Cl substituting for Ni at the (110) twin boundary in MnP-type NiSi (1.47 solute atoms per nm²) was studied in r2SCAN + Landauer transport (remark: this method missed its lab check on pure metals' clean boundaries), where its increase in resistance-area product over the clean boundary equals 0.48 fΩ m², its resistance-area product equals 1.64 fΩ m², its mean electron reflectance equals 49.9 % and its G/A (Landauer) equals 0.3035 ×10¹⁵ S/m².
An O atom (bonded to 3 Ga; 3.76 Å from the defect) at an O vacancy holding one H (charge -1; as H on metal; the missing O was bonded to 3 Ga; nearest metals Ga at 1.7 Å, Ga at 1.9 Å, Ga at 2.2 Å, Ga at 2.7 Å and Ga at 3.2 Å) in amorphous Ga$_{2}$O$_{3}$ (a-Ga$_{2}$O$_{3}$) was studied in r2SCAN (remark: such values missed their lab check; a learned potential made the glass; metals trap two of the electrons, and in HSE06 such forms are almost never as stable as charge +1), where its ¹⁷O NMR quadrupolar coupling parameter C_Q equals 6.08 MHz and its quadrupole asymmetry parameter η equals 0.17.
The APB on (111) in Ni-Ga compound Ni$_{3}$Ga (space group Pm$\bar{3}$m, cubic) (1/2[1$\bar{1}$0] shift, after a sideways translation away from the ideal geometry) was studied in RPBE on r2SCAN geometries (remark: the same calculation in r2SCAN missed its lab check), where its planar fault energy equals 72.0 mJ/m².
Within PBEsol, Sn5 cluster on Mo(110) (without surface reaction) (remark: the same calculation in r2SCAN+rVV10 missed its lab check) is found to have an energy of the heaped or upright form less the flat-lying form of 1.19 eV.
Within transition-state theory on r2SCAN+rVV10, the reaction [C4H10O3P]* + Ru(tmm)(CO)3 → [C4H10O3P]Ru(tmm)(CO)2* + CO (Ru(tmm)(CO)3 = tricarbonyl(trimethylenemethane)ruthenium) at a full inhibitor layer of butylphosphonic acid (bound by BuPO3H2 + H* → PC4H10O3* + H2; 5.1 per nm²), less one molecule per cell, on Si(100)-(2×1) with two H per dimer, one on each dimer atom (in-plane cell area 1.18 nm², pressure of the gas 10 Pa) (remark: not checked against measurements; from a constrained structure, not a true saddle; with estimated vibrations) is found to have an Arrhenius activation energy at 250 °C, relative to the adsorbed state of 2.33 eV, a log10 of the frequency factor for reaction of the adsorbed molecule in s⁻¹ at 250 °C of 14.4, a log10(k/s⁻¹) from the adsorbed state at 250 °C of -8.1, a log10(k$_{rev}$/s⁻¹) at 250 °C of 9.9 and a log10 of the reactive sticking probability at 250 °C of -20.7.
A regular Si-Si bond with added S (charge 0; 1.6 Å into the Si from the interface; nearest its centre are Si at 1.7 Å, Si at 1.7 Å and O at 2.1 Å) in a stack of atomistic model 2 of SiO$_{2}$ on the (001) surface of silicon was studied in PBEsol on HSE06 geometries (remark: atoms' shifts narrowly missed their lab check; one small model of the interface; the passivant doesn't stay bonded at the defect; the named bond stays whole, and another breaks), where its defect-induced initial-state ΔE$_{B}$(Si 2p) for one atom at a distance of 4.2 Å from the defect center equals 0.13 eV, its defect-induced ΔE$_{B}$(O 1s) (initial state, averaged over 2 atoms 4.8 Å from the defect center) equals -0.11 eV, its defect-induced initial-state ΔE$_{B}$(Si 2p) for one atom at a distance of 5.0 Å from the defect center equals -0.08 eV, its defect-induced initial-state ΔE$_{B}$(O 1s) for one atom at a distance of 5.1 Å from the defect center equals -0.05 eV, its initial-state Si 2p core-level shift (CLS) in binding energy due to the defect for a single atom at 5.3 Å from its centre (lower in value of 2 inequivalent sites there) equals -0.06 eV and its defect-induced Si 2p BE shift without final-state effects (one atom 5.3 Å from the defect center, higher signed value of the 2 site types there) equals 0.00 eV.
the gas-phase dissociative electron attachment e⁻ + Ti(NMe2)(OH) → Ti(OH) + NMe2⁻ was studied in B2GP-PLYP-D3(BJ)//ωB97X-D3(BJ) (remark: not checked against measurements; a ground state's spin is unsure), where its minimum energy thermochemically required for the reaction at 0 K equals 3.24 eV.
An O atom (bonded to 2 Ga and 1 Zn; 3.79 Å from the defect) at interstitial H (charge +1; as a hydroxyl; nearest metals Zn at 2.5 Å, Ga at 2.5 Å, Zn at 2.5 Å, Ga at 2.7 Å and Zn at 3.0 Å) in amorphous InGaZnO$_{4}$ with a low mass density of 5.53 g cm⁻³ was studied in HSE06 on r2SCAN geometries (remark: such values missed their lab check; a learned potential made the glass), where its ¹⁷O NMR quadrupolar coupling parameter C_Q equals 4.79 MHz.
The etch step (*O)3SiF + H2(g) → (*O)2SiHF + *OH (H2 breaking the Si-O back bond) on hydroxylated α-cristobalite SiO$_{2}$(101) (4.9 OH/nm², single silanols) (lateral cell size: 1.63 nm²) was studied in transition-state theory on rev-vdW-DF2//r2SCAN+rVV10 (remark: r2SCAN+rVV10 missed its lab check on barriers), where its log10 reaction rate (s⁻¹ per free site, from gas, 1 Torr, 25 °C) equals -37.2, its log10 reaction rate (s⁻¹ per free site, from gas, 1 Torr, 250 °C) equals -19.6 and its log10 reaction rate (s⁻¹ per free site, from gas, 1 Torr, 600 °C) equals -10.2.
Within r2SCAN+rVV10, a free-standing (201) film of 5 cation layers cut from antipolar orthorhombic (Pbca) Hf0.5Zr0.5O2 (indexed on a 10.0 × 5.2 × 5.1 Å cell, Hf and Zr in alternate planes, bare) (remark: not checked against measurements; it may have no barrier to the lower form; only metastable) is found to have a mean cation–O bond length for 2-coordinate O on the lower-vacuum-level side of 2.05 Å, an average Bader charge of O bonded to 2 cations at the surface with the lower vacuum level of -1.32 e, a mean cation–O bond length for 3-coordinate O on the lower-vacuum-level side of 2.13 Å and an average Bader charge of O bonded to 3 cations at the surface with the lower vacuum level of -1.31 e.
A Fe atom (in C4FeO4; bonded to 4 C, and to 3 Cu of the surface) of reacted Fe(CO)5 (split into C4FeO4 (on Cu) and CO (on Cu)) on clean Cu(111) surface (at a coverage of 1.14/nm²) was studied in RPBE ΔSCF on r2SCAN+rVV10 geometries (remark: its lab check passed, but had no case like this; its calibration, in a metal, may not carry over; other products may be lower; less sure for a transition metal in a compound), where its iron 2p3/2 electron binding energy below the Fermi level after calibration against a single experimental peak equals 707.90 eV.
aqueous [Pb(HO2)(H2O)4]⁺ (roughly square pyramidal, singlet, ligand bound by 1 O, protonated at O; ligand, in any protonation state: peroxide) was studied in ωB97M-V/SMD//B3LYP-D4 with no outer waters, where its highest occupied molecular orbital (HOMO) energy equals -9.224 eV, its lowest unoccupied MO energy (orbital may be spatially diffuse) equals 0.612 eV, its continuum solvation free energy ΔG$_{solv}$ equals -356.3 kJ mol⁻¹ and its molecular dipole moment referenced to the center of mass equals 6.77 D.
a free-standing (011) film of 8 cation layers cut from polar orthorhombic (Pca21) HfO2 (polar axis c, with 1 × (O replaced by 2 F) on each face per 37 Å² cell) was studied in PBEsol on r2SCAN+rVV10 geometries (remark: not checked against measurements; it may have no barrier to the lower form; only metastable), where its vacuum level offset ΔE$_{vac}$ (positive polar face minus negative polar face) equals -1.18 eV.
the gas-phase reaction SnMe3Et → SnMe3 + Et was studied in ωB97M-V//PBE0-D3(BJ), where its BDE at 298 K equals 273.6 kJ mol⁻¹, its Gibbs free energy of reaction at 298 K and 1 bar equals 220 kJ mol⁻¹, its Gibbs free energy of reaction at 500 K and 1 bar equals 182 kJ mol⁻¹ and its Gibbs free energy of reaction at 700 K and 1 bar equals 145 kJ mol⁻¹.
an isolated Ar⁰–Ru⁰ atom pair (lowest state found, referenced to the free atoms) was studied in scalar-relativistic CCSD(T) (remark: not checked against measurements), where its two-body interaction energy at 2.4 Å separation equals 0.580 eV, its two-body interaction energy at 2.6 Å separation equals 0.292 eV, its two-body interaction energy at 2.8 Å separation equals 0.150 eV, its two-body interaction energy at 3 Å separation equals 0.074 eV and its two-body interaction energy at 3.25 Å separation equals 0.024 eV.
Phosphorus replacing zinc in wurtzite zinc oxide (space group P6$_{3}$mc, hexagonal) was studied in DD-RSH-CAM (remark: this charge state isn't settled), where its distance between P and its nearest neighbor O in the +3 charge state equals 1.55 Å and its off-center distance of the P dopant, charge state +3 equals 0.02 Å.
HfCp(NMe2)3 adsorbed on hydroxylated anatase TiO2(001), with 4.7 terminal OH per nm² (adsorbed without dissociation, 0.78/nm²) was studied in r2SCAN+rVV10 (remark: the real surface's reconstruction is left out; at best metastable, as a reacted form is lower in r2SCAN+rVV10), where its surface distortion energy equals 0.95 eV, its deformation energy of the adsorbate equals 0.91 eV, its E$_{int}$ between the deformed adsorbate and surface equals -2.84 eV and its adsorption energy contribution from nonlocal vdW correlation equals -0.84 eV.
Within r2SCAN+rVV10, a full inhibitor layer of (dimethylamino)trimethylsilane (bound by SiMe3(NMe2) + H* → SiC3H9* + C2H7N) on amorphous MoO$_{3}$ with 4.1 OH/nm² (model of the native oxide on Mo) (in-plane cell area 1.46 nm², areal density of 2.7 molecules/nm²) (remark: this method missed its lab check on layers' densities and losses; one patch of a glass that a learned potential made) is found to have an average ΔE of reaction per molecule of -0.91 eV and a reaction energy for reinstating the most weakly bound molecule in the layer of -0.70 eV.
Within scalar-relativistic LDA, an isolated He⁰–Cs⁰ atom pair (lowest-lying state found, central collision (b = 0), energy in the centre-of-mass frame) (remark: not checked against measurements) is found to have a turning-point distance for a collision energy of 1000 eV of 0.2937 Å and a turning-point distance for a collision energy of 3000 eV of 0.1699 Å.
polar orthorhombic (Pca21) Hf0.5Zr0.5O2 with Sc on 6.25% of the cation sites and F on 3.12% of the anion sites (stress-free, one quasi-random Hf15Zr15Sc2O62F2 cell, single domain, axis 1 the long one and 3 along the polarization as counted from fluorite) was studied in PBEsol (remark: not checked against measurements), where its piezoelectric coefficient e$_{33}$ equals -1.32 C/m2, its piezoelectric coefficient e$_{31}$ equals -1.52 C/m2, its piezoelectric coefficient e$_{32}$ equals -1.54 C/m2, its piezoelectric coefficient e$_{15}$ equals -0.26 C/m2 and its piezoelectric coefficient e$_{24}$ equals 0.65 C/m2.
Within LDA, Pca2₁ ZrO$_{2}$ with 12.5% Lu on cation sites, compensated by vacancies on 3.12% of O sites (zero stress, single Zr$_{28}$Lu$_{4}$O$_{62}$ SQS, single domain, axis 1 ∥ long axis, axis 3 ∥ P (fluorite reference)) (remark: not checked against measurements; the polar phase is strongly distorted; uncertain, as one strain is very soft; functionals disagree widely; the atoms moved further after the cell was relaxed, which leaves some stress) is found to have a piezoelectric charge constant d33 of 8.8 pm/V.
the GaN(0001) surface precovered with 3/4 ML OH and 1/4 ML H$_{2}$O atop Ga, with 7.6 HF per nm² then adsorbed (in-plane supercell area: 1.05 nm2) was studied in r2SCAN+rVV10 (remark: a rebuilt layer, which a real surface needn't reach; the polar slab has an unscreened field; the starting surface has a lower form), where its mean Bader charge before the modification, lifted surface Ga bonded to 4 F of the added atoms equals 1.74 e and its mean Bader charge of lifted surface Ga bonded to 4 F from the added atoms, after modification equals 2.16 e.
An N atom (bonded to 2 C and Si, and to Al of the surface) of intact adsorbed SiH2(NMe2)2 on am-Al$_{2}$O$_{3}$ with a surface OH concentration of 7.2 per nm² (at a coverage of 0.90/nm²) was studied in PBEsol ΔSCF on r2SCAN+rVV10 geometries (remark: its lab check passed, but had no case like this; one small patch, and a learned potential made the glass; the surface is metastable, as it has a lower form), where its N 1s core ionization energy (relative to the vacuum level of the surface with no adsorbate, calibrated using one experimental peak) equals 404.87 eV.
Within LDA, an α-In2Se3-type monolayer of Ga2Se3 (at +1% biaxial strain, in a form with sixfold metals and the middle anion moved along a lattice vector, on the polar form's lattice) (remark: not checked against measurements) is found to have a ΔE relative to the polar phase of 79.14 meV per 5-atom cell.